formula, space group, system, functional, mean density of states in a window of roughly ±0.2 eV centred on E_F [states/eV per atom]
NbW2MoSi8, Cmmm, "(010) surface, 4.0 Å film", r2SCAN, 0.977